First-principles data

Formula & Symmetry & measured & Method & Result \\
\hline
MgCu2-type ZrV$_{2}$ & - & density 6.4 g/cm³, a = 7.44 Å (hydrogen-free compound) & GGA-PBE & ρ$_{calc}$ 6.455 g/cm^3; mean nearest-neighbour distance 2.749 angstrom; lattice parameter along the a axis 7.352 angstrom; mean bond length between the Zr site and its 16 nearest neighbours 3.082 angstrom \\
TaGa$_{2}$ & P6/mmm, No. 191 & - & GGA-PBE & ρ$_{calc}$ 10.82 g/cm^3; mean nearest-neighbour distance 2.665 angstrom; lattice parameter along the a axis 4.546 angstrom; c-axis lattice parameter 2.746 angstrom; mean bond length between the Ga site and its 3 nearest neighbours 2.625 angstrom \\